trigonal Li3Al2O4 (P-3m1) by r2SCAN → volume 9.2 Å³/atom
Zr4NbSi4 (Pnma) by r2SCAN → volume 17.9 Å³/atom